Simulation summary

Ti₂GaC(0001)/MoP₂(010) junction
functional: r2SCAN+rVV10
W_sep: 3.58 J/m²
shortest interatomic distance across the interface: 2.30 Å
contact potential: -0.11 eV

R-3m GeSb2Te4(0001) on F-43m BN(110)
functional: r2SCAN+rVV10
W_sep: 0.36 J/m²
shortest interatomic distance across the interface: 3.36 Å
interface dipole barrier: -0.17 eV

AlInN₂(100) [wurtzite (11-20)]/InN(10-10) junction
functional: r2SCAN+rVV10
W_sep: 1.78 J/m²
shortest interatomic distance across the interface: 1.91 Å
interface dipole barrier: 0.06 eV

I-42d SiO2(110) on P63mc ZnO(10-10)
functional: r2SCAN+rVV10
W_sep: 0.78 J/m²
shortest interatomic distance across the interface: 1.65 Å
interface dipole barrier: 0.45 eV